When TaAl3 (space group I4/mmm) (D022 structure, in uniaxial strain normal to (100), lateral lattice held) is calculated with r2SCAN, the lowest vibrational frequency of a small supercell strained 12% in tension (rigid translations removed, imaginary shown as negative) is 1.70 THz and the lowest vibrational frequency of a small supercell strained 15% in tension (rigid translations removed, imaginary shown as negative) is 0.68 THz.

We ran r2SCAN on Sn (space group I41/amd, tetragonal) (white-tin-type structure, (110)[001] shear, other stresses relaxed) and found that its lowest vibrational frequency of a small supercell strained 7% in shear (rigid translations removed, imaginary shown as negative) is 0.79 THz.

We ran r2SCAN on CuAl2 (space group I4/mcm, tetragonal) (C16 structure, uniaxial tension along [100], all other stress components relaxed) and found that its lowest vibrational frequency of a small supercell strained 8.8% in tension (rigid translations removed, imaginary shown as negative) is 2.75 THz.

We ran r2SCAN on W5Si3 (space group I4/mcm) (W5Si3-type structure, in tension along [001], other stresses relaxed) and found that its lowest vibrational frequency of a small supercell strained 5% in tension (rigid translations removed, imaginary shown as negative) is 1.47 THz.

When ZrC (space group Fm-3m, cubic) (fully relaxed (111)[11-2] shear deformation) is calculated with r2SCAN (remark: past the first instability in r2SCAN), the lowest vibrational frequency of a small supercell strained 17.5% in shear (rigid translations removed, imaginary shown as negative) is -1.66 THz, the lowest vibrational frequency of a small supercell strained 21% in shear (rigid translations removed, imaginary shown as negative) is -4.10 THz, the lowest vibrational frequency of a small supercell strained 24.5% in shear (rigid translations removed, imaginary shown as negative) is -6.00 THz and the lowest vibrational frequency of a small supercell strained 38.5% in shear (rigid translations removed, imaginary shown as negative) is -11.40 THz.

We ran r2SCAN on AlSb (space group F-43m, cubic) (fully relaxed (111)[11-2] shear deformation) and found that its lowest vibrational frequency of a small supercell strained 28% in shear (rigid translations removed, imaginary shown as negative) is 1.58 THz.

When WSi2 (space group I4/mmm, tetragonal) (C11b structure, uniaxial tension along [111], all other stress components relaxed) is calculated with r2SCAN, the lowest vibrational frequency of a small supercell strained 10% in tension (rigid translations removed, imaginary shown as negative) is 1.61 THz.

When MgAl2O4 (space group Fd-3m, cubic) (spinel structure, shear on (111) along [1-10], other stresses relaxed) is calculated with r2SCAN, the lowest Γ-point optical mode frequency at a shear strain of 24.5% (imaginary frequencies given as negative) is 4.17 THz.